Simulation summary

Na-Pd-Pt-In compound Na₂PdPtIn₄ (Amm2) by r2SCAN => indium 5p occupation number per atom 2.1, band center ε_5p − EF of occupied In states -2.83 eV
CaMn2Si4O12 (P1) by r²SCAN+U => manganese 3d occupation number per atom 4.9, mean energy of the filled manganese 3d states measured from the valence band edge -3.92 eV, silicon 3p occupation number per atom 0.9, mean energy of the filled silicon 3p states measured from the valence band edge -5.72 eV, oxygen 2p occupation number per atom 5.2, mean energy of the filled oxygen 2p states measured from the valence band edge -3.98 eV
Ag₆PtF₁₂ (silver platinum fluoride) (R-3) by r2SCAN => silver 4d occupation number per atom 9.7, band center ε_4d − EF of occupied Ag states -1.73 eV, platinum 5d occupation number per atom 7.4, band center ε_5d − EF of occupied Pt states -4.35 eV, fluorine 2p occupation number per atom 5.6, band center ε_2p − EF of occupied F states -4.46 eV
ZrTi₂Sb₃ (zirconium titanium antimonide) (Pmc2₁) by r2SCAN => zirconium 4d occupation number per atom 3.1, band center ε_4d − EF of occupied Zr states -2.26 eV, titanium 3d occupation number per atom 2.9, band center ε_3d − EF of occupied Ti states -1.62 eV, antimony 5s occupation number per atom 1.6, band center ε_5s − EF of occupied Sb states -9.63 eV
Ba-Ag-Au compound Ba₄Ag₂Au₅ (P2/m) by r2SCAN => barium 5p occupation number per atom 6.0, band center ε_5p − EF of occupied Ba states -14.16 eV, silver 4d occupation number per atom 9.9, band center ε_4d − EF of occupied Ag states -4.92 eV, gold 5d occupation number per atom 9.8, band center ε_5d − EF of occupied Au states -4.42 eV
NH4MnPO4·H2O (Pnma) by r²SCAN+U+rVV10 => phosphorus 3p occupation number per atom 1.1, mean energy of the filled phosphorus 3p states measured from the valence band edge -6.04 eV, oxygen 2p occupation number per atom 5.1, mean energy of the filled oxygen 2p states measured from the valence band edge -4.18 eV
Gd-Rh-Au-In compound Gd₃RhAu₂In₃ (P-62m) by r2SCAN => gadolinium 5d occupation number per atom 2.1, band center ε_5d − EF of occupied Gd states -2.46 eV, gadolinium 4f occupation number per atom 7.1, band center ε_4f − EF of occupied Gd states -5.55 eV, rhodium 4d occupation number per atom 8.4, band center ε_4d − EF of occupied Rh states -2.15 eV
C10H9NO6 (P-1) by r²SCAN+rVV10 => carbon 2p occupation number per atom 2.6, mean energy of the filled carbon 2p states measured from the valence band edge -4.43 eV, hydrogen 1s occupation number per atom 0.7, mean energy of the filled hydrogen 1s states measured from the valence band edge -4.72 eV, oxygen 2p occupation number per atom 4.4, mean energy of the filled oxygen 2p states measured from the valence band edge -2.89 eV
La-Pt-Au-Ga compound La₂Pt₃AuGa₄ (P-4m2) by r2SCAN => gold 5d occupation number per atom 9.5, band center ε_5d − EF of occupied Au states -5.15 eV, gallium 4s occupation number per atom 1.2, band center ε_4s − EF of occupied Ga states -6.70 eV, gallium 4p occupation number per atom 2.1, band center ε_4p − EF of occupied Ga states -3.15 eV
Ca2FeAuN (P4/mmm) by r2SCAN => iron 3d occupation number per atom 6.6, band center ε_3d − EF of occupied Fe states -2.71 eV, gold 5d occupation number per atom 9.8, band center ε_5d − EF of occupied Au states -4.79 eV, nitrogen 2p occupation number per atom 4.6, band center ε_2p − EF of occupied N states -4.05 eV
Sc₄GeSe₂S (P2/m) by r2SCAN => scandium 3d occupation number per atom 1.9, band center ε_3d − EF of occupied Sc states -3.15 eV, germanium 4s occupation number per atom 1.4, band center ε_4s − EF of occupied Ge states -8.98 eV, germanium 4p occupation number per atom 3.4, band center ε_4p − EF of occupied Ge states -2.36 eV
Ba-Zr-Bi compound BaZr₂Bi₂ (I4/mmm) by r²SCAN+rVV10 => barium 5p occupation number per atom 6.0, band center ε_5p − EF of occupied Ba states -14.04 eV, zirconium 4d occupation number per atom 3.1, band center ε_4d − EF of occupied Zr states -1.44 eV, bismuth 6s occupation number per atom 1.7, band center ε_6s − EF of occupied Bi states -10.89 eV
Ba₂Pt₆SnAs (barium platinum tin arsenide) (C2/m) by r2SCAN => tin 5p occupation number per atom 2.9, band center ε_5p − EF of occupied Sn states -3.71 eV, arsenic 4s occupation number per atom 1.6, band center ε_4s − EF of occupied As states -12.36 eV, arsenic 4p occupation number per atom 3.7, band center ε_4p − EF of occupied As states -4.74 eV
Bi₄MnS₇ (bismuth manganese sulfide) (C2/m) by r2SCAN => bismuth 6s occupation number per atom 1.9, mean energy of the filled bismuth 6s states measured from the valence band edge -10.43 eV, bismuth 6p occupation number per atom 2.2, manganese 3d occupation number per atom 5.3, mean energy of the filled manganese 3d states measured from the valence band edge -2.89 eV, sulfur 3p occupation number per atom 4.7
PmRhTeO₆ (P-31c) by r2SCAN => promethium 5d occupation number per atom 1.1, mean energy of the filled promethium 5d states measured from the valence band edge -4.33 eV, rhodium 4d occupation number per atom 7.3, mean energy of the filled rhodium 4d states measured from the valence band edge -2.02 eV, tellurium 5s occupation number per atom 0.8, mean energy of the filled tellurium 5s states measured from the valence band edge -10.37 eV
Sr2I3Br (C2/m) by r²SCAN+rVV10 => iodine 5p occupation number per atom 5.7, mean energy of the filled iodine 5p states measured from the valence band edge -1.02 eV, bromine 4p occupation number per atom 5.8, mean energy of the filled bromine 4p states measured from the valence band edge -2.40 eV